Computed values

Ga2Ge2Te5 in P-3m1; DFT-LDA (remark: doubtful: the k-mesh, or the interpolation on it, may be too coarse); density of electronic states g(E) within roughly 0.2 eV on either side of the Fermi level 0.348 states/eV per atom
BC3V6 in Amm2; DFT-LDA; density of electronic states g(E) within roughly 0.2 eV on either side of the Fermi level 0.489 states/eV per atom
Ga2NPSr4 in Amm2; r2SCAN meta-GGA; density of electronic states g(E) within roughly 0.2 eV on either side of the Fermi level 0.416 states/eV per atom
AlWMoNi in F-43m; PW91; density of electronic states g(E) within roughly 0.2 eV on either side of the Fermi level 0.849 states/eV per atom; avg. Fermi velocity v_F 3.041 10⁵ m/s
MoPt in P4/mmm; DFT (PBEsol); density of electronic states g(E) within roughly 0.2 eV on either side of the Fermi level 0.876 states/eV per atom; avg. Fermi velocity v_F 4.503 10⁵ m/s
BaCdPt in P-6m2; WC; density of electronic states g(E) within roughly 0.2 eV on either side of the Fermi level 0.362 states/eV per atom; avg. Fermi velocity v_F 5.651 10⁵ m/s
MoNbCN in Pm; DFT-LDA; density of electronic states g(E) within roughly 0.2 eV on either side of the Fermi level 0.537 states/eV per atom
MoSe6Ti2 in C2/m; rVV10; density of electronic states g(E) within roughly 0.2 eV on either side of the Fermi level 0.642 states/eV per atom
niggliite (PtSn); DFT (PBE); density of electronic states g(E) within roughly 0.2 eV on either side of the Fermi level 0.392 states/eV per atom; avg. Fermi velocity v_F 9.233 10⁵ m/s
CSi7 in Pm; r2SCAN meta-GGA; density of electronic states g(E) within roughly 0.2 eV on either side of the Fermi level 0.053 states/eV per atom; Voigt–Reuss–Hill shear modulus 76.70 GPa; E_Hill 186.2 GPa; Poisson's ratio from the Hill-averaged bulk and shear moduli 0.214; empirically estimated Vickers hardness 11.58 GPa; longitudinal wave velocity of the polycrystalline aggregate 9.183 km/s
TiMoN2 in P4/mmm; optB86b-vdW; density of electronic states g(E) within roughly 0.2 eV on either side of the Fermi level 0.590 states/eV per atom; avg. Fermi velocity v_F 5.287 10⁵ m/s
O4PtRu in Cmmm, +1.5% uniaxial deformation along [010], cell otherwise fixed; DFT (PBEsol); density of electronic states g(E) within roughly 0.2 eV on either side of the Fermi level 0.627 states/eV per atom; total energy per atom referenced to zero strain 3.154 meV atom⁻¹; σ (uniaxial, tension positive) 6.725 GPa
Ge2NiPd in Pmc21, biaxially strained by -4.5% in the (001) plane; DFT (PBEsol); density of electronic states g(E) within roughly 0.2 eV on either side of the Fermi level 0.275 states/eV per atom; total energy per atom referenced to zero strain 29.77 meV atom⁻¹; mean in-plane stress (negative in compression) -7.612 GPa
FeInO3 in P63/mmc; DFT (PBEsol); density of electronic states g(E) within roughly 0.2 eV on either side of the Fermi level 0.732 states/eV per atom; near-E_F spin polarization -79.08 %; largest local magnetic moment (spin contribution) 2.446 μB
BiInLuRh2 in I4mm; DFT-LDA; density of electronic states g(E) within roughly 0.2 eV on either side of the Fermi level 0.446 states/eV per atom
CdI2-type nickel ditelluride; DFT-LDA; density of electronic states g(E) within roughly 0.2 eV on either side of the Fermi level 0.534 states/eV per atom; avg. Fermi velocity v_F 6.097 10⁵ m/s
HgPb3Se4 in R3m, fixed Cd3HgSe4 cell; DFT (PBEsol) (remark: doubtful); density of electronic states g(E) within roughly 0.2 eV on either side of the Fermi level 0.280 states/eV per atom
C2HfMoN2Zr2 in Cm; revTPSS; density of electronic states g(E) within roughly 0.2 eV on either side of the Fermi level 0.487 states/eV per atom
CHf3N2 in Immm; DFT (PBE); density of electronic states g(E) within roughly 0.2 eV on either side of the Fermi level 0.256 states/eV per atom
AgBaCuO5Y in P4mm, biaxially strained by +0.5% in the (001) plane; DFT (PBE) (remark: doubtful); density of electronic states g(E) within roughly 0.2 eV on either side of the Fermi level 0.432 states/eV per atom
V2S2SeTe, sheet; DFT (PBEsol); density of electronic states g(E) within roughly 0.2 eV on either side of the Fermi level 0.566 states/eV per atom; near-E_F spin polarization -37.44 %; largest local magnetic moment (spin contribution) 0.649 μB
BCV in P-6m2, biaxially strained by -1.2% in the (11-20) plane; DFT-LDA; density of electronic states g(E) within roughly 0.2 eV on either side of the Fermi level 0.610 states/eV per atom; avg. Fermi velocity v_F 4.587 10⁵ m/s; total energy per atom referenced to zero strain 3.618 meV atom⁻¹; mean in-plane stress (negative in compression) -7.330 GPa
MgZr2TiBi2 in Immm, +1% biaxial strain in the (001) plane; DFT (PBE); density of electronic states g(E) within roughly 0.2 eV on either side of the Fermi level 0.672 states/eV per atom; total energy per atom referenced to zero strain 1.838 meV atom⁻¹; mean in-plane stress (negative in compression) 1.312 GPa
CrFeHgZn in P4mm, P = 2 GPa; RPBE (remark: not the ground state; doubtful: it relaxed to a cell whose proportions differ from the given one's by over 8%); density of electronic states g(E) within roughly 0.2 eV on either side of the Fermi level 0.616 states/eV per atom; avg. Fermi velocity v_F 3.061 10⁵ m/s; near-E_F spin polarization -36.91 %; largest local magnetic moment (spin contribution) 3.434 μB
MnCuTe2 in P-3m1; DFT-LDA; density of electronic states g(E) within roughly 0.2 eV on either side of the Fermi level 0.665 states/eV per atom; avg. Fermi velocity v_F 3.867 10⁵ m/s; near-E_F spin polarization -12.04 %; largest local magnetic moment (spin contribution) 3.677 μB
BiMn2P2 in P63/mmc; DFT-LDA; density of electronic states g(E) within roughly 0.2 eV on either side of the Fermi level 0.794 states/eV per atom; near-E_F spin polarization -46.55 %; largest local magnetic moment (spin contribution) 2.178 μB
Ni2Pt in Immm, -3% axial strain in the [100] direction; optB86b-vdW; density of electronic states g(E) within roughly 0.2 eV on either side of the Fermi level 1.534 states/eV per atom; avg. Fermi velocity v_F 2.676 10⁵ m/s; near-E_F spin polarization -66.62 %; largest local magnetic moment (spin contribution) 0.660 μB
CdO4Sn3 in Pmm2, P = 4.5 GPa; PBE+D3(BJ) (remark: doubtful); density of electronic states g(E) within roughly 0.2 eV on either side of the Fermi level 0.115 states/eV per atom
CuHf2Ni in Amm2, biaxially strained by +1.6% in the (010) plane; DFT (PBE) (remark: doubtful: the average over energy may be far from the value at the Fermi level itself, and can even change the other way); density of electronic states g(E) within roughly 0.2 eV on either side of the Fermi level 0.983 states/eV per atom
GeTa2Te in Imm2; DFT (PBEsol); density of electronic states g(E) within roughly 0.2 eV on either side of the Fermi level 0.248 states/eV per atom; avg. Fermi velocity v_F 3.779 10⁵ m/s
AgOTeY in P3m1; LDA (VWN); density of electronic states g(E) within roughly 0.2 eV on either side of the Fermi level 0.303 states/eV per atom; avg. Fermi velocity v_F 2.905 10⁵ m/s
CN4Ta2W3 in P-6m2, biaxially strained by +2% in the (11-20) plane; DFT (PBEsol); density of electronic states g(E) within roughly 0.2 eV on either side of the Fermi level 0.401 states/eV per atom; total energy per atom referenced to zero strain 19.79 meV atom⁻¹; mean in-plane stress (negative in compression) 14.90 GPa